Calculated properties

1. ReV2 [P4_2/mnm]: r²SCAN (remark: the magnetic order is undecided) largest atomic moment 0.08 μB, magnetisation 0.02 T, size of the spin polarisation at Fermi level 1 %, lead of parallel spins over the best other order 0.0 meV per magnetic atom
2. Ce7Cu2O16 [Fddd]: r2SCAN+U (remark: the magnetic order is undecided) largest atomic moment 0.61 μB, magnetisation 0.00 T, lead of parallel spins over the best other order -1 meV per magnetic atom
3. Cu3Mn2Ta2O12 [Pn-3]: r2SCAN+U largest atomic moment 2.58 μB, magnetisation 0.18 T, lead of parallel spins over the best other order -69.3 meV per magnetic atom
4. Ni3Sb [Cmcm]: r²SCAN largest atomic moment 0.44 μB, magnetisation 0.04 T, size of the spin polarisation at Fermi level 27 %
5. Ru8Sn2Ta3Ti3 [Pm-3m]: r2SCAN+rVV10 (remark: the magnetic order is undecided) largest atomic moment 0.12 μB, magnetisation 0.03 T, size of the spin polarisation at Fermi level 18 %, lead of parallel spins over the best other order 0.0 meV per magnetic atom
6. As8CaCo3O16 [P2/m]: r2SCAN+U largest atomic moment 2.61 μB, magnetisation 0.08 T, lead of parallel spins over the best other order -3 meV per magnetic atom
7. Fe6Ni16Si7 G-phase: r²SCAN largest atomic moment 3.29 μB, magnetisation 0.80 T, size of the spin polarisation at Fermi level 13 %, lead of parallel spins over the best other order 14 meV per magnetic atom
8. Co20Mn18ThZr [I4/m]: r²SCAN largest atomic moment 3.23 μB, magnetisation 1.91 T, size of the spin polarisation at Fermi level 98 %, lead of parallel spins over the best other order 47 meV per magnetic atom